## Ag2Ca3Ba2 in C2/m, #12, (110)-oriented surface, 12.6 Å film
HSE06 results
calculated E_g: 0.0 eV

## LuRhSn in P-62m, (10-10) surface, 19.5 Å film
HSE12s results
calculated E_g: 0.0 eV

## CrBO4 in I-4, #82, (100)-oriented surface, 4.6 Å film
WC results
calculated E_g: 0.4 eV

## LaMg5Sr4 in P4/mmm, #123, (110)-oriented surface, 5.7 Å film
HSE06 results
calculated E_g: 0.0 eV

## Fe5Pt3Pd2 in P4/mmm, (110) surface, 7.6 Å film
PBEsol results
calculated E_g: 0.0 eV

## Ta3W2C5 in Immm, (010) surface, 4.4 Å film
HSE06 results
calculated E_g: 0.0 eV

## CuRu4Zr5 in P4/mmm, #123, (110)-oriented surface, 9.1 Å film
HSE06 results
calculated E_g: 0.0 eV

## GaCuIrV, (110) surface slab, about 10 Å thick, with Au for the outermost Cu
BLYP results
calculated E_g: 0.0 eV

## BaIr4In6, (001) film, about 10 Å thick (on the ordered crystal's own axes), with Ga for the outermost In
HSE06 results
calculated E_g: 0.0 eV

## HgCu2SiO4 in Pmn2_1, #31
r2SCAN50 results
calculated E_g: 2.9 eV

## La2GeI2 in R-3m, #166, free-standing 2D crystal, 3 layers
HSE06+D3 results
calculated E_g: 0.8 eV

## Cr4W2GeSi in P4/mmm, #123
HSEsol results
calculated E_g: 0.0 eV

## VTi2Si3 in Amm2, #38, (010)-oriented surface, 5.6 Å film
HSE06 results
calculated E_g: 0.0 eV

## Pd7V in I4/mmm, #139, (100)-oriented surface, 3.9 Å film
HSE06 results
calculated E_g: 0.0 eV

## La2GdO3, (10-10) surface slab, about 9 Å thick (on the ordered crystal's own axes), with Y for the outermost La
r²SCAN results
calculated E_g: 0.0 eV

## Ga2AlMnCo4 in P4/mmm, #123
HSEsol results
calculated E_g: 0.0 eV

## CaNiAgGe in P4/nmm, (100) surface, 3.9 Å film
HSE06 results
calculated E_g: 0.0 eV

## Bi2SrBaO5 in Pnma, #62
HSE06 results
calculated E_g: 3.3 eV

## Al5NP3As in Imm2, #44
HSE06 results
calculated E_g: 1.9 eV

## FeSi in Pm-3m, #221, (110)-oriented surface, 5.8 Å film
r2SCAN+rVV10 results
calculated E_g: 0.0 eV
experimental value: bulk FeSi (cubic, P213): band gap 0.06 eV (approximate, below 100 K; gap closes at higher temperature)

## CsPdCl3 in Ibam, (010) surface, 13.6 Å film
HSE06 results
calculated E_g: 3.2 eV

## GaCuGe in F-43m, #216, (110)-oriented surface, 4.1 Å film
HISS+SOC results
calculated E_g: 0.0 eV

## ZnPS3 in P-1, #2, free-standing 2D crystal, 2 layers
r2SCAN+D3(BJ) results
calculated E_g: 3.3 eV
experimental value: bulk ZnPS3 (C2/m): optical gap 3.4 eV

## Al2IrLa in R3m, #160, (11-20)-oriented surface, 10.9 Å film
HSE06 results
calculated E_g: 0.0 eV